First-principles data

GGA-PBEsol predicts that a (110) slab of monoclinic FeF2 in No. 12 (12.0 Å film) (remark: not the ground state) has a maximum atom-resolved spin moment of 3.608 μB.

HSEsol predicts that a (100) slab of tetragonal Rb2MgCl2Br2 in No. 139 (12.5 Å film) has an EA of 1.71 eV.

TASK predicts that triclinic SnSb2TeSe3 in No. 1 has a computed VBM–CBM gap of 0.46 eV.

GGA-PBEsol predicts that orthorhombic BaMg2CuIn in No. 42 (remark: doubtful: the cell's symmetry or starting geometry may have kept it from a lower structure) has a length of lattice vector a of 6.497 angstrom, a lattice parameter b of 6.532 angstrom, a unit cell dimension c of 12.23 angstrom, a ⟨dNN⟩ of 2.882 angstrom and an average distance from Cu to its 5 nearest neighbors of 2.750 angstrom.

r²SCAN predicts that a (001) slab of orthorhombic K2Pd3Te4 in No. 69 (20.2 Å film) has a γ_surf of 0.08 J/m².

GGA-PBEsol gives monoclinic Pd6Ag7Hg in No. 5 a density of states within about 0.4 eV of the Fermi energy of 0.409 states/eV per atom.

MS0 gives a (010) slab of monoclinic Ca2PtAu in No. 11 (8.8 Å film) a WF of 3.04 eV.

r²SCAN gives a neutral Al-on-Ag antisite defect (Al_Ag) (site 1 of 3) in orthorhombic Ba2Ag4Ga3Al in No. 21 (30-atom cell) an average nearest-neighbor outward relaxation at the defect site of -0.005 angstrom and a max. displacement of host atoms of 0.207 angstrom.